- monoclinic hafnium oxide [P21/c], chromium substitutional on hafnium, charge -2, spin 2, about C1 symmetry, nucleus: O with 3 Hf at 2.06 to 2.15 Å, 2.71 Å from the atom with the most spin: r2SCAN on HSE06 geometries net spin on the atom (in its Voronoi cell) 0.025 electrons
- CsC8 (cesium graphite) [P6/mmm], r2SCAN structure: r2SCAN with spin–orbit coupling product ρλ of resistivity and mean free path (constant mean free path, along a) 15.4 ×10⁻¹⁶ Ω m², product ρλ of resistivity and mean free path (constant mean free path, along c) 177 ×10⁻¹⁶ Ω m², product ρλ of resistivity and mean free path (constant mean free path, from the conductivity's mean over directions) 22.1 ×10⁻¹⁶ Ω m²
- amorphous In-Ga-Zn oxide (In:Ga:Zn = 1:1:2), O atom (bonded to 2 In, 1 Ga and 1 Zn; 3.17 Å from the defect) at an O vacancy holding two H (charge +2; as one H on metal and a hydroxyl; the missing O was bonded to 2 In and 2 Zn; nearest metals In at 2.0 Å, Zn at 2.5 Å, In at 2.8 Å, Zn at 3.1 Å and Zn at 3.5 Å): HSE06 on r2SCAN geometries (remark: such values missed their lab check; a learned potential made the glass) quadrupole coupling C_Q of ¹⁷O 4.11 MHz
- a single Mo adatom on Ir(111) with a quarter monolayer of I: transition-state theory on PBEsol (remark: not checked against measurements; the adatom is metastable, as it's lower once it enters or rearranges the surface; the added element's arrangement is assumed; the prefactor is assumed, and may be tenfold off) rate per path of hopping in the easiest direction (25 °C) 1000 s⁻¹, rate per path of hopping in the easiest direction (100 °C) 120000 s⁻¹, rate per path of hopping in the easiest direction (250 °C) 2.9e+07 s⁻¹, rate per path of hopping in the easiest direction (400 °C) 6.5e+08 s⁻¹
- OH-terminated amorphous Al2O3 (7.2 OH nm⁻²), reaction C2F3O2* + H2 → CF3COOH + H* at a full inhibitor layer of CF3COOH (bound by CF3COOH + OH* → C2O2F3* + H2O; 3.6 per nm²), 1.11 nm² cell: rev-vdW-DF2//r2SCAN+rVV10 (remark: r2SCAN+rVV10 missed its lab check on layers' densities and losses; one patch of a glass that a learned potential made; the slab has a lower form) activation barrier (from the adsorbed state) 1.96 eV, transition-state energy (relative to the separated reactants) 1.84 eV, reaction energy (from the separated reactants to the adsorbed products) 1.20 eV, reaction energy (from the separated reactants to the separated products) 1.99 eV, desorption energy of the gaseous product 0.79 eV
- Ru(0001) with one hcp-bound O atom per four top-layer Ru atoms (2×2 periodicity), surface Ru atom (bonded to H, O and 9 Ru; 1.1 Å below the adsorbate-free surface's top heavy atom; one of 4 alike) beside the adsorbed product of the step H2 → H* + H* (H2 dissociates at a bond to H), coverage 0.99 per nm²: r2SCAN on r2SCAN+rVV10 geometries (remark: the product may have lower forms) Bader charge of Ru (ground state) 0.28 e, Bader charge of Ru (with the core hole, counting its charge) -0.04 e
- the aqueous cleavage of the Ge-Si bond of Ge(OH)3-SiH3 (a cluster model of SiGe) by HF, 3 further explicit waters, etchant at 1 mol/L, associative path: PBE0-D3(BJ)/SMD//B3LYP-D4 (remark: this method missed its lab check; in ωB97M-V/SMD it lies below a neighboring minimum, so is no barrier from that side) Gibbs energy of the first transition state relative to the separated reactants (Ge-F forms and 2 H transfers, 25 °C) 41.3 kJ/mol, Gibbs energy of the second transition state relative to the separated reactants (Ge-Si breaks, 25 °C) 161.8 kJ/mol, Gibbs energy of the third transition state relative to the separated reactants (2 H transfers, 25 °C) 157.8 kJ/mol
- tetragonal (P42/nmc) HfO2 with Si on 6.25% of the cation sites, stress-free, one quasi-random Hf30Si2O64 cell: LDA (remark: not checked against measurements; the tetragonal cell is distorted, and is tetragonal only on average) shortest edge of the pseudocubic cell 4.985 Å, middle edge of the pseudocubic cell 5.001 Å, longest edge of the pseudocubic cell 5.120 Å
- Y3WB7 [Cmcm], r2SCAN structure, axes a < c < b: HSE06 + Boltzmann transport with a constant relaxation time (remark: the same calculation in r2SCAN missed its lab check on Hall coefficients for a constant mean free path) ordinary weak-field Hall coefficient at 295 K (negative if electron-like) (field along a) -52.5 ×10⁻¹⁰ m³/C, ordinary weak-field Hall coefficient at 295 K (negative if electron-like) (field along b) -90.0 ×10⁻¹⁰ m³/C, ordinary weak-field Hall coefficient at 295 K (negative if electron-like) (field along c) -8.37 ×10⁻¹⁰ m³/C, ordinary weak-field Hall coefficient at 295 K (negative if electron-like) (averaged over directions) -50.3 ×10⁻¹⁰ m³/C
- Ru adatom on free-standing single-layer 1H-MoS2 with a 21.8° tilt boundary of 5- and 7-fold rings containing S-S bonds: HSE06+rVV10 on r2SCAN+rVV10 geometries (remark: not checked against measurements; a trap on the path costs more to leave; assumes that the spin changes freely; leaving the opening costs more) barrier to pass through the sheet from where it lands 0.24 eV
- capture of a free electron by vapor-phase Pt(CO)3(NH3) with dissociation to Pt(CO)3⁻ + NH3: r2SCAN-D4//ωB97X-D3(BJ) (remark: not checked against measurements) thermochemical threshold energy at 0 K -1.31 eV
- NiSi [Pnma], (100) surface, MnP-type structure, axes b < a < c, 15.3 Å slab, cut between atomic planes 0.87 Å apart, with Ni outermost on one side and Si on the other, reconstructed in a cell of 5.56 × 6.69 Å, on the side cut with Ni outermost, for the Si atom 0.95 Å below the outermost atom: r2SCAN (remark: r2SCAN probably overstates the clean faces' magnetism) Bader charge 0.42 e, shortest Si-Ni distance 2.265 Å